First-principles data

near-interfacial O_i defect in an a-Al₂O₃/a-InGa₃Zn₂O₈ stack, in a-InGa₃Zn₂O₈ 2.2 Å from interface 1, nearest neighbours 1 Al + 1 In + 1 Zn when q = +2, 2 Al + 1 Ga + 1 Zn when q = -2 by HISS (remark: one site in one model; a metastable level in HSE06; the defect moves or rebonds away from this site; not converged with the cell's size; its depth differs with its charge; the same calculation in HSE06 missed its lab check) → defect level (-1/-2) above EV of a-InGa₃Zn₂O₈ 1.64 eV
near-interfacial O_i defect in an a-HfO₂/a-InGa₃Zn₂O₈ stack, 2.5 Å inside amorphous HfO₂ from interface 1, 2×Hf + 1×O bonding in charge state +2, 3×Hf + 1×Zn in charge state -2 by r2SCAN meta-GGA (remark: one site in one model; one charge is only metastable; the glass itself may hold the carrier; the defect moves or rebonds away from this site; its depth differs with its charge; the same calculation in HSE06 missed its lab check) → defect level (+2/+1) above EV of a-InGa₃Zn₂O₈ 0.35 eV, defect level (+2/0) above EV of a-InGa₃Zn₂O₈ 0.36 eV